Calculated properties

At the PBE level, GaInScN3 (space group C2/m) shows a density of 6.562 g/cm³, a mean distance to the nearest neighbour of 2.195 Å, a lattice constant a of 5.537 Å, a lattice constant b of 9.608 Å, a lattice constant c of 5.483 Å and a β of the conventional cell of 109.6 °.